Relaxed structures from a DFT study of Hg on Mg's site in MgO (Fm-3m)

They can include metastable forms, forms that only their symmetry keeps from distorting, and reference structures, such as a clean host or a free molecule. Many lattices were held, and may come from another functional. Learned potentials proposed many of the starting structures, and made any amorphous part.

A supercell with the defect (1 Hg, 79 Mg and 80 O atoms, charge +1, net moment 1 μB), relaxed in HSE06:
160
Lattice="4.2038 8.4076 -8.4076 8.4076 8.4076 4.2038 8.4076 -8.4076 4.2038" pbc="T T T"
Mg 4.208 6.308 -6.308
O 6.306 6.309 -6.306
Mg 8.404 6.307 -6.303
Mg 6.305 8.408 -6.306
Mg 8.404 10.508 -6.303
O 8.409 2.119 -4.234
Mg 10.513 2.105 -4.222
O 12.61 2.101 -4.203
Mg 4.211 4.199 -4.202
O 6.307 4.205 -4.203
Mg 8.409 4.211 -4.217
O 10.509 4.204 -4.204
Mg 12.61 4.196 -4.192
O 4.207 6.31 -4.201
Mg 6.312 6.302 -4.203
O 8.409 6.306 -4.205
Mg 10.507 6.303 -4.186
O 12.609 6.29 -4.174
O 6.313 8.408 -4.201
Mg 8.402 8.408 -4.192
O 10.493 8.408 -4.175
O 8.409 10.509 -4.205
Mg 10.507 10.512 -4.186
O 12.609 10.526 -4.174
O 10.509 12.611 -4.204
Mg 12.61 12.619 -4.192
O 12.61 14.714 -4.203
Mg 12.608 8.408 -4.13
O 8.409 0 -2.29
Mg 10.526 0 -2.169
Mg 8.408 2.117 -2.17
O 12.61 0 -2.1
O 2.101 2.102 -2.102
Mg 4.199 2.102 -2.108
O 6.316 2.092 -2.097
O 10.499 2.091 -2.095
Mg 12.616 2.1 -2.105
O 14.713 2.098 -2.102
O 4.204 4.204 -2.102
Mg 6.307 4.209 -2.107
O 8.408 4.202 -2.101
Mg 10.508 4.206 -2.103
O 12.608 4.193 -2.093
Mg 14.714 4.199 -2.102
O 6.307 6.306 -2.102
Mg 8.407 6.311 -2.104
O 10.506 6.301 -2.093
Mg 12.609 6.295 -2.091
O 14.713 6.298 -2.102
Mg 6.311 8.408 -2.094
O 8.403 8.408 -2.097
Mg 10.5 8.408 -2.09
O 12.606 8.408 -2.089
Mg 14.713 8.408 -2.102
Mg 8.407 10.505 -2.104
O 10.506 10.514 -2.093
Mg 12.609 10.52 -2.091
O 14.714 10.517 -2.102
Mg 10.508 12.609 -2.103
O 12.608 12.622 -2.093
Mg 14.714 12.616 -2.102
Mg 16.819 8.408 -0.074
O 10.506 -4.204 0.003
O 8.408 -2.167 -0.001
Mg 6.263 -2.142 -0.001
Mg 10.552 -2.143 0.001
O 2.094 0 -0.002
Mg 4.148 0 -0.003
O 6.238 0 -0.002
Hg 8.408 0 0
O 10.577 0 0.002
Mg 12.667 0 0.004
Mg 2.095 2.106 -0.001
O 4.2 2.098 -0.003
Mg 6.263 2.143 -0.001
Mg 10.552 2.143 0.002
O 12.615 2.098 0.003
Mg 14.72 2.106 0.001
O 8.408 2.167 0
Mg 4.195 4.208 -0.001
O 6.308 4.205 -0.002
O 10.506 4.204 0.003
Mg 12.619 4.209 0.002
O 14.715 4.202 0.001
Mg 16.817 4.196 -0.013
Mg 8.407 4.259 0
Mg 6.303 6.311 -0.002
O 8.408 6.312 0
Mg 10.512 6.31 0.001
O 12.613 6.303 0.003
Mg 14.713 6.301 -0.016
O 16.817 6.289 -0.03
Mg 18.92 6.303 -0.018
Mg 8.407 8.408 0
O 10.51 8.408 0.002
Mg 12.605 8.408 -0.009
O 14.7 8.408 -0.027
O 18.934 8.408 -0.029
Mg 10.512 10.505 0.001
O 12.613 10.513 0.003
Mg 14.713 10.514 -0.016
Mg 16.816 6.29 2.034
Mg 14.698 8.408 2.035
O 4.207 -4.193 2.093
Mg 6.306 -4.206 2.103
O 8.408 -4.202 2.101
Mg 10.509 -4.209 2.106
O 6.316 -2.091 2.095
O 10.499 -2.092 2.097
Mg 12.617 -2.102 2.108
O 4.205 0 2.1
O 12.611 0 2.103
O 6.316 2.091 2.095
O 10.499 2.092 2.097
Mg 12.617 2.102 2.108
O 14.714 2.101 2.102
O 4.207 4.193 2.093
Mg 6.306 4.206 2.103
O 8.407 4.202 2.101
Mg 10.509 4.209 2.106
O 12.611 4.204 2.102
Mg 14.714 4.199 2.097
O 16.816 4.205 2.102
O 6.309 6.302 2.093
Mg 8.408 6.311 2.104
O 10.509 6.306 2.102
Mg 12.606 6.306 2.096
O 14.724 6.316 2.107
O 18.907 6.317 2.108
O 8.412 8.408 2.097
Mg 10.504 8.408 2.094
O 12.613 8.408 2.101
Mg 8.407 -2.117 2.169
Mg 6.291 0 2.168
Mg 10.524 0 2.17
Mg 8.407 2.117 2.169
O 8.407 0 2.289
O 10.508 -4.205 4.203
Mg 10.51 -2.106 4.22
O 12.61 -2.105 4.201
O 10.521 0 4.231
Mg 12.618 0 4.212
O 14.713 0 4.202
Mg 10.51 2.106 4.22
O 12.61 2.105 4.201
Mg 14.71 2.097 4.202
O 16.815 2.096 4.204
Mg 16.815 4.149 4.204
O 10.508 4.205 4.203
Mg 12.603 4.199 4.202
O 14.716 4.203 4.201
Mg 10.503 6.302 4.202
O 12.608 6.31 4.201
Mg 8.413 8.408 4.192
Mg 12.614 -2.112 6.295
O 12.617 0 6.292
Mg 14.723 0 6.294
Mg 12.613 2.112 6.295
O 14.717 2.106 6.297
Mg 16.816 2.097 6.308
